DFT results

Q: What does HSE give for a Si dangling bond (backed by two Si and one Ge) near the interface of HfO2/SiO2 on Si0.75Ge0.25(001) strained to Si (0.4 Å into the Si0.75Ge0.25 from interface 1, the upper (001) face of Si0.75Ge0.25 against SiO2, total charge -1, reaction: Si-H + H in a bond of the channel → bare Si + H2) (remark: one path at one site in one model; the bonds that change differ from those named; this method missed its lab check)?
A: The energy of the initial state relative to the neutral dangling bond alone, H2 in the gas and an electron at the conduction edge of Si0.75Ge0.25 is -0.36 eV, the energy of the transition state relative to the neutral dangling bond alone, H2 in the gas and an electron at the conduction edge of Si0.75Ge0.25 is 0.72 eV and the energy of the final state relative to the neutral dangling bond alone, H2 in the gas and an electron at the conduction edge of Si0.75Ge0.25 is -0.61 eV.